Computed values

compound & functional & remark & result \\
\hline
SiI adsorbed on Si/Ti-terminated C54-TiSi2(131) (axes a < b < c) & rev-vdW-DF2 & the surface itself rearranges; some starts fell apart, so it may be short-lived & minimum Si-Si bond length between adsorbate and surface 2.33 Å; d(Si_ads–Ti_surf), shortest 2.60 Å; d(I_ads–Ti_surf), shortest 2.79 Å; length of the Si–I bond in the adsorbed state 2.81 Å \\
SiH2Cl on a tetragonal MoSi2(110) surface terminated by both Mo and Si atoms & rev-vdW-DF2 & - & minimum Si-Si bond length between adsorbate and surface 2.33 Å; d(Si_ads–Mo_surf), shortest 2.57 Å; d(H_ads–Mo_surf), shortest 1.84 Å; longest Si-H bond length in the adsorbate 1.70 Å; length of the Si–Cl bond in the adsorbed state 2.11 Å \\